Computed values

| crystal | space group | system | method | result |
|---|---|---|---|---|
| calcium scandium bismuth oxide Ca2Sc4Bi3O2 | I4/mmm | - | r²SCAN | magnetic moment 0.00 μ_B/atom |
| La3Pt2Sn4 | C2/m | - | r²SCAN | C_abs/V of a small sphere in water (400–700 nm) 15 μm²/μm³; C_abs/V of a small sphere in water (700–1350 nm) 6.7 μm²/μm³ |
| cesium cobalt fluoride Cs2CoF6 | Fm-3m | - | r2SCAN+U | compression modulus 19 GPa |
| barium mercury palladium fluoride BaHgPdF6 | C2 | - | r²SCAN | electron effective mass m_n* (density of states) 3.4 m0; CB effective density of states at 300 K 1.6e+20 cm⁻³; energy difference between the first and second conduction bands 0.67 eV; hole effective mass m_h* 1.4 m0; hole density-of-states effective mass 5.4 m0; effective DOS N_v (T = 300 K) 3.1e+20 cm⁻³ |
| manganese iron nitride MnFe3N4 | I-42m | - | r²SCAN | local magnetic moment on Mn -2.88 μB; local magnetic moment on N 0.11 μB |
| FeRhPt2 intermetallic | P4/mmm | - | r²SCAN | colour parameter L* 87; redness (a*) -1; CIELAB b* -1; CIE 1976 a,b chroma 2 |
| C12H16F6N2O4V2 | P-1 | - | r2SCAN+rVV10 | ⟨q_Bader⟩(N) -1.38 e; ⟨q_Bader⟩(H) 0.32 e; ⟨q_Bader⟩(V) 2.21 e; ⟨q_Bader⟩(C) 0.16 e; ⟨q_Bader⟩(O) -1.06 e; ⟨q_Bader⟩(F) -0.75 e |
| Cu2CdGeS4 | I-42m | - | r²SCAN | Cu-site V_zz -0.50 ×10²¹ V/m²; Cu quadrupolar asymmetry parameter η_Q 0.00; absolute value of the nuclear quadrupole coupling constant of copper 2.66 MHz; highest pure quadrupole resonance frequency of copper 1.33 MHz; Cd-site V_zz 5.63 ×10²¹ V/m²; Cd quadrupolar asymmetry parameter η_Q 0.00 |
| EuPS3 | P21/c | 151Eu Mössbauer resonance | r²SCAN | δ(Eu) relative to EuF3 -13.4 mm/s; signed quadrupole coupling constant (QCC) of Eu -5.30 mm/s; Eu-site V_zz -4.21 ×10²¹ V/m²; Eu quadrupolar asymmetry parameter η_Q 0.55 |
| Hf3Zr3CrBi2 intermetallic | P-62m | - | r²SCAN | mean atomic spin moment of chromium including its induced spin density 2.6 μB |
| tantalum chromium iron carbide Ta6Cr3Fe3C2 | Imm2 | - | r²SCAN | ⟨q_Bader⟩(Ta) 1.09 e; ⟨q_Bader⟩(Cr) -0.12 e; ⟨q_Bader⟩(Fe) -0.66 e; ⟨q_Bader⟩(C) -2.11 e |
| barium cerium copper sulfide BaCeCuS4 | P21/m | - | r²SCAN | absolute value of the nuclear quadrupole coupling constant of copper 23.6 MHz; highest pure quadrupole resonance frequency of copper 13.1 MHz |
| Mn3Fe2Nb(PO4)6 | P1 | - | r2SCAN+U | average volume per atom 12.4 Å^3/atom |
| Fr3H2F | Immm | - | r2SCAN+rVV10 | H-site V_zz -0.008 ×10²¹ V/m²; H quadrupolar asymmetry parameter η_Q 0.57; absolute value of the nuclear quadrupole coupling constant of hydrogen 0.0005 MHz; highest pure quadrupole resonance frequency of hydrogen 0.0005 MHz; F-site V_zz 0.42 ×10²¹ V/m²; F quadrupolar asymmetry parameter η_Q 0.19 |
| Zr2NiPtCu2In2 | P-4m2 | - | r²SCAN | C11 230 GPa; C12 78.4 GPa; C13 133 GPa; C33 183 GPa; C44 78.5 GPa; C66 27.5 GPa |
| C18H10N2S2 | Pmn21 | - | r2SCAN+rVV10 | electron effective mass m_n* (density of states) 7.3 m0; CB effective density of states at 300 K 5e+20 cm⁻³; energy difference between the first and second conduction bands 0.00 eV; hole effective mass m_h* 19 m0; hole density-of-states effective mass 12 m0; effective DOS N_v (T = 300 K) 1.1e+21 cm⁻³ |